Computed values

compound  space group  case  theory  remark  substitution energy [eV]
Mg$_3$Zn$_5$S$_5$Te$_3$  #156  As$_\text{S}$ defect (site 5 of 5), 1 in 15  HSE  doubtful: it includes the strain energy of another functional's geometry  2.22
double perovskite Sr$_2$AlNbO$_6$  -  Zn$_\text{Al}$ defect, 1 in 4  GGA-PBEsol  -  6.25
AgBiCr$_2$O$_8$  #82  W$_\text{Cr}$ defect (site 1 of 2), 1 in 8  GGA-PBEsol  -  -1.53
Sr$_3$Ni$_4$Cu$_4$  #121  Cd$_\text{Cu}$ defect, 1 in 12  HSE  doubtful: it includes the strain energy of another functional's geometry  -0.31
Ti$_2$InN MAX phase  -  Sn$_\text{In}$ defect, 1 in 8  optB88-vdW  doubtful: it includes the strain energy of another functional's geometry  -0.03
Ba$_2$Pd$_4$Sn$_3$Bi  #21  Sb$_\text{Sn}$ defect (5-fold site), 1 in 9  r²SCAN  -  -0.38
SrB$_2$MnO$_6$  #148  N$_\text{O}$ defect, 1 in 24  r²SCAN  -  4.56
Au3Cu  Pm-3m  Bi substituting for Au, 1 in 24  optB86b-vdW  doubtful: it includes the strain energy of another functional's geometry  0.85
B2 RuAl  -  Re$_\text{Ru}$ defect, 1 in 16  r²SCAN  -  1.32
rhombohedral Al4C3  R-3m  Ge substituting for C (5-fold site), 1 in 27  r2SCAN+D3(BJ)+SOC  doubtful: it includes the strain energy of another functional's geometry  4.63
Ga$_3$Bi  #99  Sb$_\text{Bi}$ defect, 1 in 8  r²SCAN  -  -0.07
Zr3O  R-3c  S substituting for O, 1 in 8  r²SCAN  -  3.19
Ga7As2Sb5  Cm  Ge substituting for Sb (site 5 of 5), 1 in 15  r²SCAN  -  0.60
tetragonal PbTiO$_3$  -  Se$_\text{Ti}$ defect, 1 in 8  r²SCAN  -  8.51
1T-VS$_2$  #164  Cl$_\text{S}$ defect, 1 in 18  HSE06+D3(BJ)  doubtful: it includes the strain energy of another functional's geometry  -1.00
VW$_5$Mo$_6$  #71  Pb$_\text{Mo}$ defect (next to 2 V and 6 W), 1 in 12  r²SCAN  -  3.06
chalcopyrite CuBSe$_2$  -  Pt$_\text{Cu}$ defect, 1 in 10  GGA-PBEsol  doubtful: it includes the strain energy of another functional's geometry  1.48
Ag2HgSiS2Se2  C2  As substituting for Se, 1 in 8  r2SCAN+D3(BJ)  doubtful: it includes the strain energy of another functional's geometry  1.28
HfSnS$_4$  #156  Lu$_\text{Hf}$ defect (site 1 of 2), 1 in 6  MACE-MPA-0+D3(BJ) (machine-learned potential)  -  0.07
SrIn$_2$P$_2$  #166  As$_\text{P}$ defect, 1 in 14  vdW-DF3-opt1  doubtful: it includes the strain energy of another functional's geometry  -0.01
GaAlS3  R32  Sb substituting for S (site 1 of 2), 1 in 24  revTPSS  doubtful: it includes the strain energy of another functional's geometry  3.08
FeSeS  P21/c  Sb substituting for S, 1 in 8  HSE  doubtful: it includes the strain energy of another functional's geometry  2.20
MgPt2  I41/amd  Al substituting for Mg, 1 in 8  GGA-PBEsol  -  -0.61
Sn$_2$Ge$_3$Si$_7$  #6  Ga$_\text{Ge}$ defect (site 2 of 3), 1 in 6  HSE  doubtful: it includes the strain energy of another functional's geometry  0.49